crystal, case, functional, remark, result
clean W(110), "tricarbonyl(trimethylenemethane)ruthenium adsorbed on a full inhibitor layer of ethanol (bound by EtOH → C2H5O* + ½ H2; 6.7 per nm²), 1.48 nm² cell", transition-state theory on optB88-vdW//r²SCAN+rVV10, not checked against measurements; with estimated vibrations, decadic logarithm of the molecular desorption rate constant in s⁻¹ at 150 °C 12.6
amorphous SiO2 with 4.1 OH per nm², "MoCl5 adsorbed on a full inhibitor layer of dichlorodimethylsilane (bound by SiMe2Cl2 + H* → SiC2H6Cl* + HCl; 2.8 per nm²), less one molecule per cell,, 1.45 nm² cell", transition-state theory on rev-vdW-DF2//r²SCAN+rVV10, not checked against measurements; one patch of a glass that a learned potential made; the slab has a lower form; with estimated vibrations, decadic logarithm of the molecular desorption rate constant in s⁻¹ at 250 °C 12.3
clean Ru(0001), "tetrakis(dimethylamido)hafnium adsorbed on a full inhibitor layer of methanesulfonic acid (bound by MeSO3H → CH3SO3* + ½ H2; 5.7 per nm²), 1.57 nm² cell", transition-state theory on optB88-vdW//r²SCAN+rVV10, not checked against measurements; with estimated vibrations, decadic logarithm of the molecular desorption rate constant in s⁻¹ at 150 °C 10.2; decadic logarithm of the molecular desorption rate constant in s⁻¹ at 250 °C 11.9; decadic logarithm of the molecular desorption rate constant in s⁻¹ at 350 °C 13.0
non-crystalline HfO₂ with 6.7 surface OH groups per square nanometer, "tricarbonyl(trimethylenemethane)ruthenium adsorbed on a full inhibitor layer of trimethoxy(propyl)silane (bound by Si(nPr)(OMe)3 + H* → SiC5H13O2* + CH4O; 2.5 per nm²), 1.19 nm² cell", transition-state theory on HSE06-D3(BJ)//r²SCAN+rVV10, not checked against measurements; one patch of a glass that a learned potential made; with estimated vibrations, decadic logarithm of the molecular desorption rate constant in s⁻¹ at 150 °C 12.8
non-crystalline Al₂O₃ with 7.2 surface OH groups per square nanometer, "full inhibitor layer of imidazole (bound by imidazole → imidazole*), 1.11 nm² cell, 1.8 molecules per nm²", transition-state theory on rev-vdW-DF2//r²SCAN+rVV10, r2SCAN+rVV10 missed its lab check on layers' densities and losses; one more molecule would fit; one patch of a glass that a learned potential made; the slab has a lower form, decadic logarithm of the molecular desorption rate constant in s⁻¹ at 150 °C 7.9; decadic logarithm of the molecular desorption rate constant in s⁻¹ at 250 °C 9.7; decadic logarithm of the molecular desorption rate constant in s⁻¹ at 350 °C 10.9; decadic logarithm of the molecular desorption rate constant in s⁻¹ at 450 °C 11.7